Computed values

Formula, Symmetry, Method, Mixing energy relative to GaAlP₂ and GaAlAs₂ in the P4̄m2 structure [meV/atom]
ordered Ga₀.₅Al₀.₅As₀.₂₅P₀.₇₅, Fmm2, PET-MAD-S 1.6 (machine-learned potential), 4.429